Calculated properties

Task: estimate the DFT-r2SCAN result for tetragonal Br5CsSn2 (I4/mcm, no. 140) (remark: or more).
Answer: electron mass in the heaviest direction 50 mₑ

Task: estimate the r²SCAN+rVV10 result for hexagonal KrS4W2 (P-6m2, no. 187) (remark: or more).
Answer: electron mass in the heaviest direction 50 mₑ

Q: What does DFT-r2SCAN give for tetragonal Mg2NO2Sc (I4/mmm, no. 139) (remark: or more)?
A: The electron mass in the heaviest direction is 50 mₑ.

Q: What does DFT-r2SCAN give for monoclinic CsO8SbV2 (P21/c, no. 14) (remark: or more)?
A: The electron mass in the heaviest direction is 50 mₑ and the hole mass in the heaviest direction is 50 mₑ.

Q: What does r²SCAN+D4 give for orthorhombic scandium oxide chloride (Pmmn, no. 59) (remark: or more)?
A: The electron mass in the heaviest direction is 50 mₑ.

Task: estimate the r²SCAN+rVV10 result for MgRhSeCl3 (P21/m) (remark: or more).
Answer: electron mass in the heaviest direction 50 mₑ

Task: estimate the DFT-r2SCAN result for rhombohedral Mg2P2Se6 (R-3, no. 148) (remark: or more).
Answer: electron mass in the heaviest direction 50 mₑ and hole mass in the heaviest direction 50 mₑ

Q: What does DFT-r2SCAN give for K2Tl2V2O7 (P-3m1) (remark: or more)?
A: The electron mass in the heaviest direction is 50 mₑ.